crystal & symmetry & system & functional & outer atoms move out from slab middle (O) [Å] \\
\hline
CaAl6(SO4)4(OH)12 & R-3m & (0001) surface, ending in O (out of 4 O) over S, 3 O (out of 4 O) and 3 H & r²SCAN+rVV10 & -0.02 \\